Simulation summary

- amorphous gallium zinc oxide (Ga:Zn = 2:1 in atomic ratio) with interstitial hydrogen, site mean: HSE06 (relaxed in HSE06) (remark: a learned potential made the glass; not checked against measurements; leaves out levels buried in the valence band, so may be too shallow; some of its traps are shallow in r2SCAN, and may ionise in a larger cell) filled Kohn-Sham defect level relative to the conduction band minimum (charge -1, as a hydroxyl beside two trapped electrons) -1.71 eV